Simulation summary

optB88-vdW predicts that ordered Hf0.5Ti0.5SeTe (space group Pm) has a density of states within about 0.2 eV of the Fermi energy of 0.305 states/eV per atom.
DFT (LDA) gives As1 Cu1 F1 Sr1 (space group P4/nmm) ([100], [001] shear strain component = +2.25%) a density of states within about 0.2 eV of the Fermi energy of 0.379 states/eV per atom.
PBEsol+SOC gives In1 Ti3 (space group P4/mmm) a density of states within about 0.2 eV of the Fermi energy of 1.584 states/eV per atom and an average band velocity magnitude at E_F of 2.102 10⁵ m/s.
DFT-r2SCAN gives Rh2 Ru1 Zn1 (space group I-4m2) a density of states within about 0.2 eV of the Fermi energy of 0.954 states/eV per atom, an average band velocity magnitude at E_F of 3.473 10⁵ m/s, a free-carrier plasma energy in the c direction of 3.671 eV, a product of resistivity and electron mean free path, averaged over directions of 7.494 10⁻¹⁶ Ω m², a basal-plane ρλ of 6.384 10⁻¹⁶ Ω m² and a ρλ along the c-axis of 11.49 10⁻¹⁶ Ω m².
DFT-HSE06 predicts that Ca2 Pd3 Sb1 (space group R-3m) has a density of states within about 0.2 eV of the Fermi energy of 0.456 states/eV per atom.
DFT-PBEsol predicts that HfTi3Pd2 (space group P4mm) has a density of states within about 0.2 eV of the Fermi energy of 0.659 states/eV per atom, a G_Hill of 61.41 GPa, a modulus of elasticity (Hill average) of 162.5 GPa, an elastic stiffness c11 of 232.5 GPa, an elastic stiffness c12 of 102.7 GPa and an elastic stiffness c13 of 132.2 GPa.
TM gives Ag1 Co2 Zr2 (space group Immm) (biaxial ε_∥ = -0.75%, (001) plane) a density of states within about 0.2 eV of the Fermi energy of 0.713 states/eV per atom, a spin polarisation in the vicinity of the Fermi level of 8.26 % and a largest atomic spin magnetic moment of 0.589 Bohr magnetons.
r2SCAN-L predicts that Ti1 V1 (space group Pm-3m) (remark: not the ground state; doubtful) has a density of states within about 0.2 eV of the Fermi energy of 2.295 states/eV per atom and an average band velocity magnitude at E_F of 2.979 10⁵ m/s.
HISS gives Pt4 Ru1 (space group R-3m) a density of states within about 0.2 eV of the Fermi energy of 0.842 states/eV per atom.
r2SCAN+rVV10 predicts that Al1 N2 Zr1 (space group I41/amd) (at the lattice parameters of NbAlN2) has a density of states within about 0.2 eV of the Fermi energy of 0.199 states/eV per atom.
DFT-PBEsol predicts that ordered BaRhSi1.5Ge1.5 (space group C2) (uniaxial [001] strain of -2.25%, laterally clamped) has a density of states within about 0.2 eV of the Fermi energy of 0.407 states/eV per atom, an E_strain of 5.180 meV per atom and a uniaxial stress (+ tensile, − compressive) of -3.804 GPa.
rev-vdW-DF2 gives Mo1 Zr1 (space group P4/nmm) a density of states within about 0.2 eV of the Fermi energy of 1.017 states/eV per atom.
DFT-HSE06 predicts that palladium (uniaxial strain ∥ [111]: +1.6%) has a density of states within about 0.2 eV of the Fermi energy of 1.482 states/eV per atom, an average band velocity magnitude at E_F of 3.797 10⁵ m/s, an E_strain of 1.485 meV per atom and a uniaxial stress (+ tensile, − compressive) of 2.108 GPa.
vdW-DF2 gives Al2 N1 Ti6 (space group P-3m1) a density of states within about 0.2 eV of the Fermi energy of 1.122 states/eV per atom.
DFT-r2SCAN predicts that Ag1 Pd2 Zr1 (space group P4/mmm) (at the lattice parameters of MgZrPd2) has a density of states within about 0.2 eV of the Fermi energy of 0.607 states/eV per atom and an average band velocity magnitude at E_F of 4.404 10⁵ m/s.
TM predicts that ordered Hf0.5Zr0.5Mn2 (space group F-43m) (uniaxial strain ∥ [110]: +0.5%) has a density of states within about 0.2 eV of the Fermi energy of 0.916 states/eV per atom, a spin polarisation in the vicinity of the Fermi level of 40.54 % and a largest atomic spin magnetic moment of 1.024 Bohr magnetons.